Simulation summary

Compound, Space group, Method, Formation energy per atom [eV/atom]
CuNiTe, "F4̄3m, No. 216", PET-OMat-S (machine-learned potential), -0.09
CoCu₂Se₄Si, "Fmm2, No. 42", PBEsol, -0.20